unimolecular rate theory on PBE0-D3(BJ) predicts that gaseous Sc(N(CH3)2)3 (10 Pa in 100 Pa of N2) (remark: the same calculation in ωB97M-V missed its lab check on main-group rates; the vapour is mostly oligomers, which may decompose faster; faster routes may be missing) has an upper-limit log10 rate (s⁻¹) of monomer-mediated one-step unimolecular decomposition, all channels, at 100 °C of -19.9, an upper-limit log10 rate (s⁻¹) of monomer-mediated one-step unimolecular decomposition, all channels, at 200 °C of -10.2, an upper-limit log10 rate (s⁻¹) of monomer-mediated one-step unimolecular decomposition, all channels, at 300 °C of -3.9, an upper-limit log10 rate (s⁻¹) of monomer-mediated one-step unimolecular decomposition, all channels, at 400 °C of 0.6 and a temperature at which an upper bound on the total one-step unimolecular decomposition rate by way of monomers reaches 0.01 s⁻¹ of 340 °C.
unimolecular rate theory on r2SCAN-D4//PBE0-D3(BJ) gives gaseous CuI (10 Pa in 100 Pa of N2) (remark: the same calculation in ωB97M-V missed its lab check on main-group rates; the vapour is mostly oligomers, which may decompose faster; faster routes may be missing) an upper-limit log10 rate (s⁻¹) of monomer-mediated one-step unimolecular decomposition, all channels, at 100 °C of -50.1, an upper-limit log10 rate (s⁻¹) of monomer-mediated one-step unimolecular decomposition, all channels, at 200 °C of -36.4, an upper-limit log10 rate (s⁻¹) of monomer-mediated one-step unimolecular decomposition, all channels, at 300 °C of -27.5 and an upper-limit log10 rate (s⁻¹) of monomer-mediated one-step unimolecular decomposition, all channels, at 400 °C of -21.3.